Simulation summary

With GGA-PBEsol, we obtain for the band of the symmetric Ru-C stretch of C bonded to O and Ru (mixed with the skeletal bend at CH bonded to two C and Ru; skeletal bend at C bonded to O and Ru; one mode per cell) at the reacting site after the step Ru(chd)(CO)3 → Ru(chd)(CO)2* + CO (chd = 1,3-cyclohexadiene) on low-cristobalite SiO2(101) (single-silanol coverage: 4.9 nm⁻²) (computational cell 1.6 nm² in area) (remark: such values missed their lab check in r2SCAN+rVV10; the product may have lower forms) a harmonic frequency of 510 1/cm.
With HSE06 at r2SCAN's lattice, we obtain for S on P's site next to interstitial H in zinc-blende InP (space group F-43m) (charge 0, C3v symmetry, local vibrational mode: the 3rd highest of 4 found about its light atoms, 2-fold degenerate, in a phonon gap) (remark: its lab check passed, but had no case like this; the structure may be metastable in r2SCAN) a harmonic vibrational frequency (64-site supercell, single k-point) of 259 1/cm.
Calculations on the band of the rock of CH3 bonded to Si (2 modes per cell) at the reacting site after the step SiH3CH3(g) → SiH3* + CH3* (at the two atoms of one dimer (bare Si and bare Si)) on otherwise hydrogen-saturated 2×1 silicon (001) surface (computational cell 2.4 nm² in area) with rev-vdW-DF2 (remark: the product may have lower forms) yield a harmonic vibrational frequency (intensity-weighted average) of 763 1/cm.
With rev-vdW-DF2, we obtain for the band of the rock of NH2 bonded to Al (mixed with the wag of NH2 bonded to Al; the lower in wavenumber of 2 such; one mode per cell) at the reacting site after the step N-H* + Hf(NMe2)4 → N-Hf(NMe2)3* + HNMe2 on AlN(10-10), with one NH2 on each top Al and one H on each top N (0.9 nm² cell) (remark: the product may have lower forms; less sure, as it couples to atoms that were held) a harmonic frequency of 647 1/cm.
With GGA-PBEsol, we obtain for the band of the bend of NH bonded to two Si (the lower in wavenumber of 2 such; one mode per cell) at the reacting site after the step N-H* + SiHCl3 → N-SiHCl2* + HCl on β-Si3N4(0001) functionalized with NH2 at 6.0/nm² and NH at 6.0/nm² (computational cell 1.5 nm² in area) (remark: such values missed their lab check in r2SCAN+rVV10; the product may have lower forms) a harmonic frequency of 957 1/cm.
With GGA-PBEsol, we obtain for the band of the torsion of CH3 bonded to N (6 modes per cell) at the reacting site after the step Ti(NMe2)4 → Ti(NMe2)3* + NMe2* on bare Ru(0001) surface (computational cell 1.0 nm² in area) (remark: such values missed their lab check in r2SCAN+rVV10; the product may have lower forms) a harmonic vibrational frequency (intensity-weighted average) of 314 1/cm.
With GGA-PBEsol, we obtain for the band of the scissor of CH2 bonded to C and Zn (one mode per cell) at the reacting site before the step O-H* + O-ZnEt* → (O)2Zn* + C2H6 (earlier: ZnEt2 binds at O-H and loses Et as C2H6) on amorphous InGaZnO4 surface with 6.9 OH groups per nm² (computational cell 1.2 nm² in area) (remark: such values missed their lab check in r2SCAN+rVV10; one small patch, and a learned potential made the glass) a harmonic frequency of 1383 1/cm.
With RPBE at r2SCAN's lattice, we obtain for the (Ge(In)–N(O)) defect complex in bixbyite In2O3 (space group Ia-3, cubic) (charge +3, C1 symmetry, local vibrational mode: the 2nd highest of 2, mainly a stretch of Ge-N) (remark: its lab check passed, but had no case like this) a harmonic vibrational frequency of 671 1/cm.
Calculations on Si on Ge's site next to interstitial Li in diamond-cubic Ge (space group Fd-3m) (at the measured lattice, charge +1, C2v symmetry, local vibrational mode: the 4th highest of 6, shared by the defect's Si and Li) with r²SCAN yield a harmonic vibrational frequency of 380 1/cm, a harmonic wavenumber ν̃ of the ⁶Li-labeled defect (⁶Li replacing ⁷Li) of 401 1/cm and a harmonic vibrational frequency with silicon-30 substituted for the defect's silicon-28 atom of 378 1/cm.
Calculations on the band of the bend of OH bonded to two Hf (the 4th highest in wavenumber of 4 such; one mode per cell) at the reacting site before the step O-H* + O-MoO2Cl* → (O)2MoO2* + HCl (earlier: MoO2Cl2 binds at O-H and loses Cl as HCl) on hydroxylated (-111) surface of monoclinic HfO2 with 2.3 terminal OH/nm² and 2.3 bridging OH/nm² (computational cell 1.3 nm² in area) with rev-vdW-DF2 (remark: such values missed their lab check in r2SCAN+rVV10; other bonds also changed, which the equation doesn't show; less sure, as it couples to atoms that were held) yield a harmonic frequency of 596 1/cm.
With r2SCAN+rVV10, we obtain for the band of the antisymmetric C-H stretch of CH2 bonded to two C (mixed with the symmetric C-H stretch of CH3 bonded to C; one mode per cell) at the reacting site after the step O-H* + Ru(EtCp)2 → O-Ru(EtCp)* + EtCpH on hydroxylated α-Al2O3(0001), with 15.3 bridging OH per nm² (1.4 nm² cell) (remark: such values missed their lab check in r2SCAN+rVV10; the product may have lower forms) a harmonic frequency of 3004 1/cm and an anharmonic wavenumber estimated from a Morse potential of 2871 1/cm.